{"compound": "Ag₂CrH₂F₈", "space_group": "No. 12", "method": "r²SCAN+U", "states at the Fermi level [per eV per atom]": 0.26}